First-principles data

GeAsSe (Pnna), B on Se's site
functional: DD-RSH-CAM
transition level above valence band (+1/0): 0.51 eV
transition level below conduction band (+1/0): 1.97 eV
transition level above valence band (0/-1): 1.36 eV
transition level below conduction band (0/-1): 1.13 eV

N on O's site in amorphous In-Ga-Zn oxide (In:Ga:Zn = 4:1:1), at an O site originally bonded to Ga at 1.98 Å, In at 2.11 Å, In at 2.23 Å, In at 2.43 Å
functional: HISS
remark: a learned potential made the glass; not checked against measurements, and a related check on crystals missed; a single hole may be bound too weakly; one site in one model
effective correlation energy U: 0.18 eV

wurtzite GaN with Sb on 8.33% of the cation sites, stress-free, one quasi-random Ga44Sb4N48 cell
functional: hybrid DFT (HSE06)
remark: the same calculation in r2SCAN+rVV10 missed its lab check
optical permittivity perpendicular to c: 5.67
optical permittivity along c: 5.91

gas-phase abstraction Ru(C2H5)Cp(CO)2 + OH → Ru(CH3CH)Cp(CO)2 + H2O
functional: ωB97M-V//ωB97X-D3(BJ)
remark: this method missed its lab check on transition metals' reaction enthalpies
reaction enthalpy at 298 K: -85.6 kJ/mol
Gibbs energy of reaction at 100 °C and 1 bar: -92.6 kJ/mol
Gibbs energy of reaction at 200 °C and 1 bar: -94.3 kJ/mol
Gibbs energy of reaction at 300 °C and 1 bar: -96.1 kJ/mol
Gibbs energy of reaction at 400 °C and 1 bar: -97.8 kJ/mol

bare Ru(0001), reaction SiMe2Cl2 → C2H5Cl2Si* + H* (by C-H scission; SiMe2Cl2 = dichlorodimethylsilane), 1.01 nm² cell
functional: RPBE//r2SCAN+rVV10
remark: r2SCAN+rVV10 missed its lab check on barriers
activation barrier (from the adsorbed state): 0.85 eV
transition-state energy (relative to the separated reactants): 1.38 eV

bixbyite In$_{2}$O$_{3}$, substitutional Cu on the In site, charge +1, spin 3/2, on the In site with 6 O at a mean 2.18 Å, about C1 symmetry, nucleus: O with 1 Cu at 2.01 Å and 3 In at 2.17 to 2.23 Å, 2.01 Å from the atom with the most spin, mean of 2 alike
functional: r2SCAN on HSE06 geometries
remark: the ground state is unsure
quadrupole coupling eQVzz/h of ¹⁷O: -3.46 MHz
net spin on the atom (in its Voronoi cell): 0.181 electrons

amorphous In-Ga-Zn-O (In:Ga:Zn = 5:1:6), O atom (bonded to 2 In and 2 Zn; 2.52 Å from the defect) at an O vacancy (charge 0; the missing O was bonded to 2 In and 2 Zn; nearest metals In at 1.6 Å, Zn at 1.8 Å, Zn at 2.1 Å, In at 2.3 Å and Ga at 3.7 Å)
functional: DFT (r2SCAN)
remark: not checked against measurements; a learned potential made the glass; with the core hole its sign may differ
initial-state O 1s binding-energy shift (relative to its element's mean in the defect-free film): 0.14 eV
initial-state O 1s binding-energy shift (relative to the same atom without the defect): 0.26 eV

c-BP, substitutional Al on the B site
functional: DFT (r2SCAN)
Bader charge of the Al atom (defect charge 0): 2.28 e

bcc Mo(110) / C2/m Al8Mo3(010) junction, bottom-to-top order, 26:2 surface-cell match, maximum strain 1.5%, 16° twist between close-packed rows of successive crystals
functional: PBEsol + Landauer transport
remark: the same calculation in r2SCAN missed its lab check on sharp joins of pure metals; an idealized interface; sensitive to the cell, as the crystal has few channels
specific resistance: 47.7 fΩ m²
mean electron reflection probability (incident from the lower Mo): 98.8 %
mean electron reflection probability (incident from the upper Al8Mo3): 40.3 %
Landauer conductance per area: 0.01460 ×10¹⁵ S/m²

amorphous In-Ga-Zn-O (In:Ga:Zn = 1:3:2), Zn atom (bonded to 5 O; 3.61 Å from the defect) at an O vacancy holding two H (charge 0; as two H on metals; the missing O was bonded to 2 In, 1 Ga and 1 Zn; nearest metals In at 1.6 Å, Ga at 1.8 Å, Zn at 2.7 Å, In at 3.3 Å and Ga at 3.8 Å)
functional: DFT (r2SCAN)
remark: not checked against measurements; a learned potential made the glass; the structure isn't a minimum in HSE06; includes a lasting rearrangement of the glass; with the core hole its sign may differ
initial-state Zn 1s binding-energy shift (relative to its element's mean in the defect-free film): -0.61 eV
initial-state Zn 1s binding-energy shift (relative to the same atom without the defect): 0.07 eV

otherwise clean Si(001)-2×1, with one Sn atom in the nearest like top site that isn't bonded to the site, reaction Cl* + H* → HCl(g) (recombinative desorption) at the two atoms of one dimer (Si-Cl and Si-H), 2.36 nm² cell
functional: rev-vdW-DF2//r2SCAN+rVV10
remark: r2SCAN+rVV10 missed its lab check on barriers; no saddle was found
activation barrier: 2.63 eV

Si-I, interstitial Rh, N↑ − N↓ equivalent to 2 μB at q = +1 and 1 μB at q = 0
functional: r2SCAN + one-dimensional multiphonon theory with HSE06 coupling
remark: such values missed their lab check badly, and real capture can be far faster
direct multiphonon capture cross-section at 300 K (hole capture at charge 0): 4e-15 cm²

CH$_{2}$C(CH)CH$_{2}$* on Si-terminated t-MoSi$_{2}$(112)
functional: rev-vdW-DF2
remark: this method missed its lab check
formation energy (against CH4(g) and H2(g)): 3.36 eV

aqueous cleavage of the Si-F bond of Si(OSiH3)3-F (a cluster model of fluorinated SiO2) by water, neat H₂O, associative path, 3 added explicit H₂O
functional: ωB97M-V/SMD//B3LYP-D4
remark: this method missed its lab check
Gibbs energy of the reactant complex relative to the separated reactants (25 °C): 21.4 kJ/mol
Gibbs energy of the first transition state relative to the separated reactants (Si-O forms, 25 °C): 44.7 kJ/mol
Gibbs energy of the first intermediate relative to the separated reactants (adduct, 25 °C): 39.8 kJ/mol
Gibbs energy of the second transition state relative to the separated reactants (3 H transfers, 25 °C): 58.5 kJ/mol
Gibbs energy of the second intermediate relative to the separated reactants (adduct, 25 °C): 49.8 kJ/mol
Gibbs energy of the third intermediate relative to the separated reactants (adduct, 25 °C): 61.0 kJ/mol

gas-phase dissociative electron attachment e⁻ + GaMe2(OH2) → GaMe2⁻ + H2O
functional: r2SCAN-D4//ωB97X-D3(BJ)
remark: not checked against measurements
thermochemical threshold energy at 0 K: -0.55 eV

bare Mo(110) vs. a-Ta$_{2}$O$_{5}$ (4.7 OH/nm²), initial uptake of bis(ethylbenzene)molybdenum with no inhibitor, precursor pressure of 10 Pa
functional: transition-state theory on r2SCAN+rVV10 (no better than guessing on published processes)
remark: this method missed its lab check on sticking probabilities; first steps on ideal surfaces, not a film's selectivity; one patch of a glass that a learned potential made; the limits are for a further step that takes 1 s or no time; the slab has a lower form; this approach missed its lab check on selectivity; uptake on Mo(110) may be too high; uptake on Ta2O5 may be too low
lower limit of log10 of the uptake rate on Mo(110) over that on Ta2O5 (150 °C): 0.0
lower limit of log10 of the uptake rate on Mo(110) over that on Ta2O5 (250 °C): 5.6
lower limit of log10 of the uptake rate on Mo(110) over that on Ta2O5 (350 °C): 5.6
upper limit of log10 of the uptake rate on Mo(110) over that on Ta2O5 (150 °C): 10.5
upper limit of log10 of the uptake rate on Mo(110) over that on Ta2O5 (250 °C): 12.2
upper limit of log10 of the uptake rate on Mo(110) over that on Ta2O5 (350 °C): 13.3